First-principles data

Task: estimate the Stillinger-Weber (force field) result for 4H-ZnS (-1% uniaxial strain along [11-20]).
Answer: elastic strain energy 0.434 meV/atom and uniaxial stress σ (positive in tension) -0.710 GPa

Task: estimate the GFN1-xTB (tight binding) result for GeSi4C5 in R3m.
Answer: calculated lowest direct bandgap 2.836 eV

Task: estimate the LDA result for orthorhombic Y2PdGa in Amm2.
Answer: formation energy -0.78 eV per atom

Task: estimate the r²SCAN result for trigonal Sc3AsS2 in P-3m1.
Answer: phonon contribution to the basal-plane electrical resistivity at room temperature 28.85 uOhm cm, ρ_c (phonon-limited, 300 K) 30.75 uOhm cm, e-ph coupling constant 0.508 and mean free path l_e of conduction electrons at room temperature 4.680 nm

Task: estimate the r²SCAN result for orthorhombic Sr3PbTe4 in Pmmm.
Answer: volumetric mass density 5.482 g/cm^3, average nearest-neighbor distance 3.322 Å, unit-cell edge length a 4.715 Å, unit cell dimension b 6.671 Å, unit-cell parameter c 9.441 Å and mean Te-site bond distance (CN = 6) 3.336 Å

Q: What does BLYP give for K2CaMgAs2 in P-4m2 (remark: without LO-TO splitting)?
A: The maximum zone-center phonon frequency (no LO-TO splitting) is 234 cm^-1.

Q: What does r2SCAN+rVV10 give for rhombohedral PtNi2Si4 in R-3m (at 3 GPa)?
A: The density of states within about 0.2 eV of the Fermi energy is 0.250 states/eV per atom.

Task: estimate the GGA-PBEsol result for rhombohedral CsBiS2 in R-3m.
Answer: atomic volume 29.6 Å3/atom

Task: estimate the r2SCAN+rVV10 result for Ni3In2Sn in R32.
Answer: formation energy -0.11 eV per atom

Task: estimate the r²SCAN result for tetragonal BaMgAl in I4/mmm (+2% uniaxial strain along [110], other dimensions held).
Answer: average nearest-neighbor distance 3.159 Å, shortest Ba–X distance (X in the first shell) 3.668 Å and longest Ba–neighbour distance in the first coordination sphere 4.305 Å

Q: What does r²SCAN give for trigonal Ba3OTe2 in P-3m1?
A: The formation energy is -2.15 eV per atom.

Q: What does HSE06 give for orthorhombic HfTiPd2W2 in Imm2 (+2.25% uniaxial strain along [010])?
A: The calculated VBM–CBM gap is 0.00 eV.